Calculated properties

AgZr2Se4 [I41/amd], Hf_Zr, 1-in-8 replacement by HSE06 -> electronic density of states near the Fermi level (within about 0.4 eV) 0.366 states/eV per atom
Au7Ni [Fm-3m] by WC (remark: doubtful) -> electronic density of states near the Fermi level (within about 0.4 eV) 0.515 states/eV per atom
Bi2Sr4O [P21/m], neutral Va_Sr (site 2 of 3), 28 atoms per supercell, pure elements as reference by r2SCAN -> E_form 3.62 eV
Al5AuPtSr [Imm2], (100) surface, film thickness 10.3 Å by r2SCAN -> specific surface energy 1.23 J/m^2
BaAg4Sb2 [P42/mnm], (100) surface, 8.5 Å film by vdW-DF3-opt2 -> electronic density of states near the Fermi level (within about 0.2 eV) 0.239 states/eV per atom
TiZrTe4 [P2/m], Ru_Ti, 1-in-4 replacement by r²SCAN+rVV10 -> electronic density of states near the Fermi level (within about 0.4 eV) 0.359 states/eV per atom
Hg2MgSTeSe [P1] by PET-OMat-S+D3(BJ) (machine-learned potential) -> B0 46 GPa
Au5Fe [C2/m] by PBEsol -> net magnetization 0.51 μ_B/atom